First-principles data

rhombohedral Cu4NiCo [R-3m, no. 166], Ga_{Ni} center, 1 in 4 | GGA-PBEsol | ΔE_sub -0.92 eV
rhombohedral GaIn3O6 [R3, no. 146], Sn_{In} center (site 3 of 3), 1 in 12 | DFT-LDA (remark: doubtful: it includes the strain energy of another functional's geometry) | ΔE_sub 0.40 eV
AuGaAl [R-3m], Pt substituting for Au, 1 in 8 | PET-MAD-S 1.6 (machine-learned potential) | ΔE_sub -1.45 eV
TaMoSe4 [P-6m2], As substituting for Se (next to 3 Mo), 1 in 16 | optB86b-vdW (remark: doubtful: it includes the strain energy of another functional's geometry) | ΔE_sub 1.27 eV
Ti3Se4Te2 [P-3m1], As substituting for Te, 1 in 8 | r2SCAN+rVV10 (remark: doubtful: it includes the strain energy of another functional's geometry) | ΔE_sub 0.70 eV
tetragonal TiZr2HfO8 [P-42m, no. 111], La_{Zr} center, 1 in 4 | revTPSS (remark: doubtful: it includes the strain energy of another functional's geometry) | ΔE_sub 2.63 eV
Ge2Si7C3 [Cm], Bi substituting for Ge (4-fold site), 1 in 6 | DFT-LDA (remark: doubtful: it includes the strain energy of another functional's geometry) | ΔE_sub 1.96 eV
orthorhombic HgMg2 [Pnma, no. 62], Sn_{Hg} center, 1 in 8 | DFT-LDA (remark: doubtful: it includes the strain energy of another functional's geometry) | ΔE_sub 0.78 eV
SiGe [P3m1], Sb substituting for Si, 1 in 18 | GGA-PBEsol (remark: doubtful) | ΔE_sub 0.76 eV
rhombohedral Sn3ZrS8 [R-3m, no. 166], P_{S} center (next to 3 Sn), 1 in 16 | GGA-PBE (remark: doubtful: it includes the strain energy of another functional's geometry) | ΔE_sub 1.83 eV
ZrSnTe4 [P-3m1], Sb substituting for Sn, 1 in 4 | rev-vdW-DF2 | ΔE_sub 0.32 eV
SnGeSiN4 [Pm], Bi substituting for Ge (site 2 of 2), 1 in 4 | GGA-PBEsol | ΔE_sub 3.15 eV
orthorhombic Al6TaTi [Cmmm, no. 65], Sn_{Al} center (site 3 of 3), under +1.5% of biaxial strain in the (001) plane ({110} on the underlying tetragonal axes), 1 in 24 | DFT-LDA | ΔE_sub 0.73 eV
trigonal AgYMg [P31m, no. 157], Sr_{Y} center, 1 in 9 | vdW-DF2 (remark: doubtful: it includes the strain energy of another functional's geometry) | ΔE_sub 0.02 eV
cubic ScYF6 [Fm-3m, no. 225], Ti_{Y} center, 1 in 4 | GGA-PBEsol | ΔE_sub 3.71 eV
cubic Ca3AsCl3 [Pm-3m, no. 221], Se_{Cl} center, 1 in 12 | SCAN (remark: doubtful: it includes the strain energy of another functional's geometry) | ΔE_sub 2.56 eV
LuYO3 [P3m1], Ca substituting for Lu, 1 in 6 | GGA-PBEsol (remark: doubtful) | ΔE_sub 4.17 eV
RuO2 [P42/mnm], F substituting for O, 1 in 16 | GGA-PBEsol | ΔE_sub -0.34 eV
monoclinic Al4Ga4P3As5 [Pm, no. 6], Cd_{Ga} center (site 4 of 4), 1 in 8 | GGA-PBE (remark: doubtful: it includes the strain energy of another functional's geometry) | ΔE_sub 1.26 eV
monoclinic MoWSi4 [P2, no. 3], Ta_{W} center (site 2 of 2), 1 in 6 | GGA-PBEsol | ΔE_sub -0.53 eV
hexagonal MoTaN2 [P63/mmc, no. 194], C_{N} center, 1 in 16 | GGA-PBEsol (remark: doubtful: it includes the strain energy of another functional's geometry) | ΔE_sub 1.30 eV
WMo3Se6Te2 [P3m1], I substituting for Te (site 1 of 2), 1 in 6 | MACE-MPA-0+D3(BJ) (machine-learned potential) | ΔE_sub 0.42 eV
ScCu2InO4 [P-3m1], Sn substituting for In, under -1% of biaxial strain in the (0001) plane, 1 in 4 | SevenNet-0+D3(BJ) (machine-learned potential) | ΔE_sub 0.08 eV
trigonal NbTaC2 [P3m1, no. 156], Pb_{Ta} center, 1 in 9 | PET-OMAD-S (machine-learned potential) | ΔE_sub 4.83 eV
monoclinic GeSi4 [Cm, no. 8], Sb_{Si} center (site 1 of 8), 1 in 24 | MACE-MPA-0 (machine-learned potential) | ΔE_sub 0.63 eV
monoclinic Sn3GeO8 [P2, no. 3], Sb_{Sn} center (site 2 of 3), 1 in 6 | DFT-LDA | ΔE_sub 2.20 eV
trigonal Al2Ni [P-3m1, no. 164], Sn_{Al} center, 1 in 18 | DFT-LDA | ΔE_sub 1.14 eV
Sc4GaN5 [R-3m], Ge substituting for Ga, 1 in 4 | MACE-MPA-0 (machine-learned potential) | ΔE_sub 1.00 eV
orthorhombic In6P5As [C222, no. 21], Zn_{In} center (next to 1 As and 3 P), 1 in 12 | DFT-LDA (remark: doubtful: it includes the strain energy of another functional's geometry) | ΔE_sub 0.58 eV
trigonal Al3CuNi [P-3m1, no. 164], Li_{Cu} center, 1 in 6 | rev-vdW-DF2 (remark: doubtful: it includes the strain energy of another functional's geometry) | ΔE_sub 0.65 eV
orthorhombic TiHfO4 [P21212, no. 18], Zr_{Hf} center, 1 in 4 | DFT-LDA (remark: doubtful: it includes the strain energy of another functional's geometry) | ΔE_sub 0.39 eV
CrN [I4/mmm], C substituting for N, 1 in 16 | MACE-MPA-0 (machine-learned potential) | ΔE_sub 0.47 eV